Calculated properties

r²SCAN gives C11b MoSi2 with Ti substituted on Si sites at the (103)[010] symmetric tilt grain boundary (most stable site, one solute atom per 0.99 nm²) a shortest Ti-Si distance from the solute of 2.58 Å, a shortest Ti-Mo distance from the solute of 2.66 Å, a Bader charge on the Ti solute atom of 1.27 e, a Hirshfeld magnetic moment on the Ti solute atom of 0.00 μ_B and a Voronoi volume of the Ti solute of 14.0 Å3.